DFT results

Within HSE, MgSnF4 in C2 is found to have a calculated energy band gap of 4.44 eV.